Simulation summary

r²SCAN+rVV10 run on orthorhombic Y6Rh5Ga (Immm), (0 0 1) slab, 7.2 Å film finished: work function = 3.63 eV
DFT (LDA) run on Zr6MoAg (C2/m), (100) surface, 4.7 Å film finished: work function = 4.20 eV
GAM run on tetragonal WMo2O6 (P42/mnm), (1 0 0) slab, 7.4 Å film finished: work function = 6.02 eV
DFT-r2SCAN run on Ca3InGa, thin film exposing the (001) face, about 8 Å thick ({110} on the underlying tetragonal axes), with Ba for the outermost Ca finished: work function = 2.38 eV